Simulation summary

Ag8Se (110) surface (I4/mmm, No. 139) | r²SCAN | specific surface energy: 0.77 J m-2
Ba2CuGa (0001) surface (R3m, No. 160) | r2SCAN+rVV10 | specific surface energy: 0.25 J m-2
V5C2 (C2/c), (20-1) surface | r²SCAN | specific surface energy: 3.00 J m-2
Zr3Cu4Ge2 (P-62m), (10-10) surface | r²SCAN | specific surface energy: 1.98 J m-2
LiSrBi (101) surface (Pnma, No. 62) | r²SCAN | specific surface energy: 0.62 J m-2
Y5Si2Te2 (100) surface (Cmce, No. 64) | r²SCAN | specific surface energy: 0.43 J m-2
Zr3AlC4 (100) surface (Pm-3m, No. 221) | r²SCAN | specific surface energy: 1.45 J m-2
CsGaS2-mC16 (110) surface (C2/c, No. 15) | r2SCAN+rVV10 | specific surface energy: 0.21 J m-2
NaAu2Zn9 (310) surface (I4_1/amd, No. 141) | r²SCAN | specific surface energy: 0.82 J m-2
ScNb2Al4 (112) surface (I4/mmm, No. 139) | GGA-PBEsol | specific surface energy: 1.91 J m-2
Cr2GeC MAX phase (20-21) surface | r²SCAN | specific surface energy: 1.68 J m-2
Na3Au2Sn (001) surface (Fmm2, No. 42) | r²SCAN | specific surface energy: 0.44 J m-2
YCu2 (112) surface (Imma, No. 74) | r²SCAN | specific surface energy: 1.37 J m-2
Pd4AuCd3 (112) surface (Pmmm, No. 47) | r²SCAN | specific surface energy: 1.15 J m-2
SnIrS (P21/c), (001) surface | r²SCAN | specific surface energy: 1.11 J m-2
V5Si3 (210) surface (I4/mcm, No. 140) | r²SCAN | specific surface energy: 2.79 J m-2